{"compound": "MgTiCdGa", "space_group": "Pmmm", "method": "r²SCAN", "cell parameter a [Å]": 3.980, "b lattice parameter [Å]": 4.091, "c [Å]": 4.353, "ρ_calc [g/cm3]": 5.959, "avg. NN distance rNN [Å]": 2.854, "shortest Ti–X distance (X in the first shell) [Å]": 2.854}